HSE06 run on La2GeI2 [#166] finished: calculated least direct gap = 0.77 eV
r²SCAN+rVV10 run on O3-nickel dioxide finished: calculated least direct gap = 1.56 eV
PBE run on hexagonal perovskite cesium vanadium trichloride finished: calculated least direct gap = 1.63 eV
r²SCAN+rVV10 run on BeB2C2 [#59] finished: calculated least direct gap = 0.93 eV
HSEsol run on ordered Cs0.5Rb0.5AuI3 [#8] finished: calculated least direct gap = 1.55 eV, density = 5.44 g/cm³, energy above competing phases = 36 meV/atom
HSE06 run on Y-211 (Y211) finished: calculated least direct gap = 3.78 eV
r²SCAN run on Cu2HfCl4F2 [#69] finished: calculated least direct gap = 0.81 eV
HSE06 run on LaThPSe3 [#11] finished: calculated least direct gap = 0.41 eV
HSE06 run on Pb4SeBr6 [Imm2] finished: calculated least direct gap = 2.75 eV; vs measured: optical gap 1.6 eV (single crystal, 298 K, approximate value, reflectance)
r²SCAN run on normal spinel magnesium aluminate finished: calculated least direct gap = 6.21 eV
r²SCAN+U run on FeS2O6F2 [P-1] finished: calculated least direct gap = 3.42 eV
HSE06 run on CsBeF3 [Pnma] finished: calculated least direct gap = 8.98 eV
r²SCAN+rVV10 run on U3Ni3Sb4 [#220] finished: calculated least direct gap = 0.20 eV; vs measured: band gap 0.27 eV (Y3Au3Sb4 type, polycrystal, thermal gap from exp(Eg/2kT) above about 230 K, resistivity and Hall effect)
HSE06 run on ordered IrPSe0.5S0.5 [#4] finished: calculated least direct gap = 2.90 eV
r²SCAN run on K2CoO2 [#14] finished: calculated least direct gap = 1.80 eV
HSE06 run on RbCuF4 [#140] finished: calculated least direct gap = 3.45 eV, density = 4.22 g/cm³